First-principles data

With rev-vdW-DF2, we obtain for Al(CH3)3 adsorbed on Rh(111) precovered with 6.0 Cl per nm² (1.01 nm² cell) (remark: the layer rearranges into a higher form than its reference, and a lower one may exist) a shortest interfacial Al–Rh bond, adsorbate Al to surface Rh of 2.45 Å, a shortest interfacial C–Rh bond, adsorbate C to surface Rh of 2.17 Å, a max. Al-C bond length (adsorbate) of 2.23 Å and an Al-H bond length of the adsorbed species of 2.01 Å.

With LAK ΔSCF on r2SCAN geometries, we obtain for an O atom (bonded to 4 Hf at 2.05 to 2.69 Å; 2.1 Å from the defect's centre; 3.4 Å into the amorphous HfO2 from the electrode's outer plane) at an O vacancy (2.2 Å into the amorphous HfO2 from the electrode's outer plane) in a stack of amorphous HfO2 between Ru(0001) electrodes (remark: atoms' shifts narrowly missed their lab check; one small model of the interface; the stack has a lower, rebuilt form; includes a wider rearrangement of the stack; the shift's zero is unsure by a few tenths of an eV) a ΔE_B(O 1s) relative to the mean E_B 3 to 5.5 Å from the metal in amorphous HfO2 without the defect of -0.06 eV.

Calculations on a regular Si-Si bond with added 2 F (charge 0; 1.1 Å into the Si from the interface; nearest its centre are Si at 1.3 Å, O at 1.5 Å and F at 1.5 Å) in a stack of SiO2/Si(001) stack (structure 2) with PBEsol on HSE06 geometries (remark: atoms' shifts narrowly missed their lab check; one small model of the interface) yield a defect-induced initial-state Si 2p core-level shift for one atom 1.3 Å from the defect center of 0.39 eV, a defect-induced initial-state O 1s core-level shift for one atom 1.5 Å from the defect center of -0.09 eV, a defect-induced initial-state O 1s core-level shift for one atom 1.7 Å from the defect center of 0.05 eV, a defect-induced initial-state Si 2p core-level shift for one atom 2.7 Å from the defect center of 0.45 eV, a defect-induced initial-state Si 2p core-level shift for one atom 2.8 Å from the defect center of 0.09 eV and a defect-induced initial-state Si 2p core-level shift for one atom 2.9 Å from the defect center of 0.11 eV.

With HSE06 on r2SCAN geometries, we obtain for R3m InGaZnO4 with 11.1% of the In atoms replaced by Ti (1.4×10²¹ cm⁻³) (crystal with Ga and Zn in separate layers, periodic array of neutral dopants, at the undoped r2SCAN lattice, no spin-orbit coupling) (remark: not checked against measurements) a VBM shift upon doping, with host-core alignment of 0.008 eV, a spectral weight retained by the valence band edge of 97 %, a percentage contribution of titanium to the valence band maximum (VBM) of 0.1 % and an E_v(minority spin) − E_v(majority spin) of 0.000 eV.

With r2SCAN, we obtain for an In atom (neighbours O at 2.12, 2.15, 2.18, 2.21 and 2.26 Å; H at 1.91 Å; nearest metal In at 3.23 Å; 1.91 Å from the defect) at an O vacancy holding one H (charge +1; as H on metal; the missing O was bonded to 4 In; nearest metals In at 1.9 Å, In at 2.2 Å, In at 2.3 Å, In at 2.5 Å and In at 3.7 Å) in amorphous In2O3 (a-In2O3) (remark: such values missed their lab check, which had only other elements; a learned potential made the glass) a ¹¹⁵In quadrupolar coupling constant C_Q of 103 MHz and an asymmetry parameter of the nuclear quadrupole interaction of 0.14.

Calculations on the surface reaction SiCl2N(CH3)2_ads → N(CH3)2_ads + SiCl2_ads at the Ni/Si-terminated (111) surface of NiSi with optB88-vdW//rev-vdW-DF2 (remark: not checked against measurements) yield a ΔE of reaction with adsorbates at infinite separation of 0.04 eV.

Calculations on a Ge dangling bond (backed by two Ge and one O) with B in place of the Ge near the interface of Al2O3 on Ge(001) (0.8 Å into the Ge from interface 1, the upper (001) face of Ge against Al2O3) with TASK (remark: one site in one model; the defect moves or rebonds away from this site; the same calculation in HSE06 missed its lab check) yield an energy of the 0/-1 charge transition level above the valence-band maximum of germanium of 0.28 eV and an energy of the -1/-2 charge transition level above the valence-band maximum of germanium of 0.49 eV.

Calculations on the reaction IrH(PF3)4(g) + CH3OH(g) + 7/4 O2(g) → Ir(s) + 4 PF3(g) + CO2(g) + 5/2 H2O(g) with ωB97M(2) with measured sublimation enthalpies (remark: the same calculation in ωB97M-V missed its lab check) yield a ΔH(298 K) of reaction of -5.00 eV.

With RPBE//r2SCAN+rVV10, we obtain for the reaction Sn* + 4 F* → Sn vacancy + SnF4(g) at a top Sn atom (originally bonded to 5 O and 1 F) on surface-fluorinated rutile-type SnO2(110) with an areal F density of 9.3 nm⁻² (1.29 nm² cell) (remark: not checked against measurements; sensitive to the slab's thickness) an energy cost of releasing the etch product from the surface into the gas phase of 2.67 eV.

Calculations on bulk antipolar orthorhombic (Pbca) ZrO2 with one-shot HSE06 on r2SCAN+rVV10 orbitals and geometries (remark: not checked against measurements) yield an E − E(bulk monoclinic P21/c) of 54.5 meV per cation.

Calculations on a surface O atom (bonded to 3 Hf, and to Hf of the adsorbate; 1.3 Å below the adsorbate-free surface's top heavy atom) beside the adsorbed product of the step O-Hf(NEtMe)3* → O-HfH(NEtMe)2* + MeN=CHMe (earlier: Hf(NEtMe)4 binds at O-H and loses NEtMe as HNEtMe) on (-111)-oriented monoclinic HfO2 after surface hydroxylation (2.3 × 10¹⁴ terminal and 2.3 × 10¹⁴ bridging OH groups/cm²) (coverage 0.76 per nm²) with PBEsol ΔSCF on r2SCAN+rVV10 geometries (remark: its lab check passed, but had no case like this; the product may have lower forms) yield an O 1s binding energy (referenced to the vacuum level of the adsorbate-free surface, calibrated to one measured line) of 535.32 eV and an O 1s relative binding energy (substrate line set to zero) of -0.03 eV.

With rev-vdW-DF2//r2SCAN+rVV10, we obtain for the reaction Ru(chd)(CO)3 → Ru(chd)(CO)2* + CO (Ru(chd)(CO)3 = tricarbonyl(1,3-cyclohexadiene)ruthenium) on methylated amorphous SiO2 (a model of SiOCH), with 2.8 Si-CH3 and 1.4 OH per nm² (1.45 nm² cell) (remark: not checked against measurements; one patch of a glass that a learned potential made; the slab may have a lower form) an energy change of reaction from isolated reactants to adsorbed products of 0.74 eV, a reaction energy from the separated reactants to the separated products of 1.07 eV and a desorption energy E_des of the gas-phase product of 0.33 eV.

Calculations on Ni-doped Σ3 (111)[1-10] symmetric tilt grain boundary in bcc W (one solute atom per 0.70 nm²) with PBEsol (remark: only its sign in r2SCAN was checked against measurements) yield a Δ(2γ_int) per solute atom in the Rice-Wang model, solute at its most stable site on either fracture surface (negative = embrittling) of 0.15 eV.

Calculations on an In atom (bonded to 4 O; 3.46 Å from the defect) at an O vacancy holding one H (charge +1; as H on metal; the missing O was bonded to 3 In; nearest metals In at 2.0 Å, In at 2.1 Å, In at 2.5 Å, Ga at 3.2 Å and In at 3.5 Å) in amorphous indium gallium oxide with an atomic In:Ga ratio of 1:1 with r2SCAN (remark: such values missed their lab check, which had only other elements; a learned potential made the glass) yield a ¹¹⁵In quadrupolar coupling constant C_Q of 299 MHz and an asymmetry parameter of the nuclear quadrupole interaction of 0.85.

With LAK on r2SCAN geometries, we obtain for an In atom (bonded to 5 O; to 6 O without the defect; 2.22 Å from the defect) at an O vacancy (charge +2; the missing O was bonded to 2 In and 1 Zn; nearest metals In at 2.2 Å, In at 2.5 Å, Zn at 2.7 Å, Ga at 3.4 Å and Ga at 3.5 Å) in amorphous In-Ga-Zn oxide (In:Ga:Zn = 1:3:2) (remark: such values missed their lab check, which had only other elements; a learned potential made the glass; includes a lasting rearrangement of the glass) a ¹¹⁵In quadrupolar coupling constant C_Q of 201 MHz.

Calculations on SiHOCH(CH2N(CH3)2)(CH3)* → dmap* + SiH* on Ni-terminated δ-Ni2Si(100) (b < a < c) (dmap: 1-dimethylamino-2-propoxide) with harmonic transition-state theory on r2SCAN+rVV10//rev-vdW-DF2 (remark: the same calculation in rev-vdW-DF2 missed its lab check on barriers) yield a 200 °C forward rate constant, log10(k/s⁻¹) of 4.6, a 300 °C forward rate constant, log10(k/s⁻¹) of 6.0, a 400 °C forward rate constant, log10(k/s⁻¹) of 7.0 and a log10 k_b (s⁻¹ per site, unit coverages) at 300 °C of 5.9.

Calculations on the displacement of one H2O from [Cu(H2O)6]²⁺(aq) by NO2⁻(aq) to form [Cu(NO2)(H2O)5]⁺(aq) (ligand, in any protonation state: nitrite) with ωB97M-V/SMD//B3LYP-D4 with 12 explicit outer waters (remark: this method missed its lab check; the method's mean absolute error on like measurements is 1.8 log units) yield a log K for binding at 25 °C of 3.9 and a standard molar Gibbs energy of reaction at 25 °C of -22.5 kJ/mol.

With PBE0-D3(BJ)/SMD//B3LYP-D4, we obtain for OH⁻-induced splitting of GeHF2-SiH3 (SiGe model cluster) at its Ge–Si bond under aqueous conditions (3 further explicit waters, etchant at 1 mol/L, associative path) (remark: this method missed its lab check; no saddle was found, so a constrained structure stands in for it) a Gibbs energy at 25 °C of the second transition state, where the germanium–silicon bond breaks, referenced to infinitely separated reactants of 83.7 kJ/mol.

Calculations on the gas-phase adduct of PtCl2(CO) with HI preceding oxidative addition to form PtHCl2I(CO) (singlet) with ωB97M-V//ωB97X-D3(BJ) (remark: not checked against measurements) yield a relative enthalpy ΔH at 298 K (isolated reactants taken as zero) of -101.3 kJ/mol.

Calculations on the reaction O-H* + WF6 → O-WF5* + HF at a full inhibitor layer of aniline (bound by aniline + OH* → C6H6N* + H2O; 4.5 per nm²), less one molecule per cell, on OH-terminated amorphous Al2O3 (7.2 OH nm⁻²) (1.11 nm² cell) with rev-vdW-DF2//r2SCAN+rVV10 (remark: not checked against measurements; one patch of a glass that a learned potential made; other bonds change too; the slab has a lower form) yield a reaction energy from the separated reactants to the separated products of 0.30 eV.

Calculations on Mo(NH)(OH)* → MoO(NH)* + H* on the Mo/N-terminated β-Mo2N(001) surface with rev-vdW-DF2 (remark: this method missed its lab check) yield an activation barrier relative to the adsorbed reactant of 0.89 eV.

Calculations on an O atom (bonded to 1 Ga and 3 Zn at 1.86 to 2.03 Å) in amorphous In-Ga-Zn-O (In:Ga:Zn = 1:3:6) (defect-free, quenched sample 2) with r2SCAN with semicore states (remark: such values missed their lab check; a learned potential made the glass) yield an electric quadrupole coupling constant C_Q of the O-17 nucleus of -1.66 MHz.

Calculations on the reaction CoCp2 → Co(C5H5)* + C5H5* (CoCp2 = bis(cyclopentadienyl)cobalt) at a full inhibitor layer of aniline (bound by aniline → C6H6N* + ½ H2; 5.4 per nm²), less one molecule per cell, on clean Cu(111) (1.48 nm² cell) with rev-vdW-DF2//r2SCAN+rVV10 (remark: not checked against measurements; a surface atom is drawn up, over an unknown barrier; from a constrained structure, not a true saddle) yield a transition-state energy relative to the separated reactants of 3.47 eV, an E_TS − E_IS, with the adsorbed state as initial state (IS) of 4.24 eV and a change in transition-state energy due to the inhibitor (inhibited − uninhibited, most favorable site on each) of 2.73 eV.

Calculations on the reaction La(TMEDA)* + 3 F* → La vacancy + LaF3(TMEDA)(g) (TMEDA = tetramethylethylenediamine) at a top La atom (originally bonded to 9 F) on (0001)-oriented LaF3 surface (1.33 nm² cell) with HSE06-D3(BJ)//r2SCAN+rVV10 (remark: not checked against measurements) yield an energy cost of releasing the etch product from the surface into the gas phase of 5.52 eV.